First-principles data

[r2SCAN meta-GGA] Co9Ge4B2 [I-42m]: bulk modulus K = 207 GPa
[r2SCAN meta-GGA] Mo4B [Cmcm]: heat of formation = -0.1 eV per atom
[r2SCAN+U+rVV10] FeBrCl2 [C2/c], (110) surface: surface energy = 0.1 J m-2
[r2SCAN meta-GGA] V2Mn3Ga [P-3m1]: calculated density = 6.87 g/cc, decomposition energy (negative if stable) = -11 meV atom⁻¹, E_coh = 3.94 eV per atom, D(E_F) = 0.50 per eV per atom
[r2SCAN+rVV10] Ru2P2S [P-3m1]: magnetic moment = 0.0 μB per atom
[r2SCAN+U] Cu3Mn2SbO6 [C2/m]: bulk modulus K = 126 GPa
[r2SCAN meta-GGA] Sr3RuSb3 [C2/m]: calculated density = 5.63 g/cc, decomposition energy (negative if stable) = 157 meV atom⁻¹, E_coh = 3.61 eV per atom, D(E_F) = 0.53 per eV per atom
[a test of r2SCAN+U's magnetic order (no splitting calculated)] MnFe3O2(PO4)2 [P-1] (remark: not an altermagnet): HSE06-calculated average altermagnetic (AM) splitting of opposite-spin bands = 0.000 eV
[r2SCAN meta-GGA] CoGaAl2 [Cm]: decomposition energy (negative if stable) = 16 meV atom⁻¹
[r2SCAN meta-GGA] MgO [Pa-3]: calculated density = 3.01 g/cc, E_coh = 4.90 eV per atom [lab value: MgO (Fm-3m): density = 3.58 g/cm³ (Irtran 5), cohesive energy = 998.5 kJ/mol (standard enthalpy of atomization)]
[r2SCAN+rVV10] SbOF [P21/m]: calculated E_g^dir = 3.68 eV
[a test of r2SCAN+U's magnetic order (no splitting calculated)] TaV2O6 [Pc] (remark: not an altermagnet): HSE06-calculated average altermagnetic (AM) splitting of opposite-spin bands = 0.000 eV